First-principles data

Compound  Space group  System  Theory  Remark  Result
ZrTiN2  P4/mmm  (110) surface  RPBE  -  DFT-RPBE adsorption energy E_ads of N 0.88 eV
(103)-oriented UCo₂Si₂ surface  #139  -  RPBE  -  DFT-RPBE adsorption energy E_ads of N -1.32 eV; DFT-RPBE adsorption energy E_ads of O -1.58 eV; ΔE_N* − ΔE_O* (RPBE) 0.257 eV
Cr3MnAl2  P4mm  (001) surface  RPBE  -  DFT-RPBE adsorption energy E_ads of N -1.60 eV
(110)-oriented Er₂CuAl surface  #225  -  RPBE  -  DFT-RPBE adsorption energy E_ads of N -1.37 eV
(001)-oriented Ba₁₁In₆O₃ surface  #140  -  RPBE  -  DFT-RPBE adsorption energy E_ads of N -0.46 eV
ZrNi5B2  Immm  (103) surface  RPBE  -  DFT-RPBE adsorption energy E_ads of N -1.20 eV
BaAg  #62  slab: large  RPBE  relaxed again to a volume 9% larger than its try's  DFT-RPBE adsorption energy E_ads of N -0.32 eV
(02-21)-oriented Zr₂NiAl₃ surface  #166  -  RPBE  -  DFT-RPBE adsorption energy E_ads of N -1.84 eV
Sc₃GeSe₂  #71  -  RPBE  -  DFT-RPBE adsorption energy E_ads of N 0.01 eV
(001)-oriented Er₂Ni₂Al surface  #71  -  RPBE  -  DFT-RPBE adsorption energy E_ads of N -1.03 eV
(100)-oriented LaRh₃Sb₂ surface  #12  slab: large  RPBE  -  DFT-RPBE adsorption energy E_ads of N 0.29 eV; DFT-RPBE adsorption energy E_ads of O -0.86 eV; ΔE_N* − ΔE_O* (RPBE) 1.156 eV
Ca2AgGa  Amm2  (001) surface  RPBE  -  DFT-RPBE adsorption energy E_ads of N -0.72 eV
(150)-oriented Hf₂ZnN surface  #63  -  RPBE  -  DFT-RPBE adsorption energy E_ads of N -2.67 eV
ScTiGe4  Amm2  -  RPBE  −0.47 eV and −0.28 eV on other faces  DFT-RPBE adsorption energy E_ads of N -0.04 eV
U3Ge  Pm-3m  (111) surface  RPBE  -  DFT-RPBE adsorption energy E_ads of N -2.55 eV
(101)-oriented TmPdSn surface  #62  -  RPBE  -  DFT-RPBE adsorption energy E_ads of N -0.56 eV
HfTa2N  P4/nmm  (110) surface, slab: large  RPBE  -  DFT-RPBE adsorption energy E_ads of N -3.02 eV
Hf2Cu2In  P42/mnm  (101) surface  RPBE  -  DFT-RPBE adsorption energy E_ads of N -1.92 eV
(131)-oriented GdSn₂ surface  #63  -  RPBE  -  DFT-RPBE adsorption energy E_ads of N -0.91 eV
(103)-oriented ZrMoMn surface  #74  -  RPBE  -  DFT-RPBE adsorption energy E_ads of N -1.81 eV
(111)-oriented L12 Ni₃Ge surface  -  slab: large  RPBE  -  DFT-RPBE adsorption energy E_ads of N 0.25 eV; DFT-RPBE adsorption energy E_ads of O 0.52 eV; ΔE_N* − ΔE_O* (RPBE) -0.272 eV
(110)-oriented Y₁₂Ni₆Bi surface  #204  -  RPBE  -  DFT-RPBE adsorption energy E_ads of N -1.86 eV
MnCo4Sn6  Cm  (10-1) surface  RPBE  -  DFT-RPBE adsorption energy E_ads of N -0.35 eV
(10-1)-oriented Fe₃Al₃Sn₂ surface  #2  slab: large  RPBE  -  DFT-RPBE adsorption energy E_ads of N -0.48 eV; DFT-RPBE adsorption energy E_ads of O -1.02 eV; ΔE_N* − ΔE_O* (RPBE) 0.547 eV